Simulation summary

Q: What does PET-MAD-S 1.6 (machine-learned potential) give for CaPbF4 (space group R-3m, #166)?
A: The shear modulus (Hill average) is 29.47 GPa, the Young's modulus (Hill average) is 78.48 GPa, the elastic constant C11 is 112.2 GPa, the elastic constant C12 is 59.36 GPa, the elastic constant C13 is 59.07 GPa and the elastic constant C33 is 120.0 GPa.